Computed values

When a pair of hydrogen and nitrogen interstitials in hexagonal Ru (P6₃/mmc) (96-site supercell) is calculated with RPBE on rescaled r²SCAN geometries (remark: not checked against measurements), the binding energy E_b in the most energetically favorable arrangement identified (positive values indicate attraction) is 0.012 eV.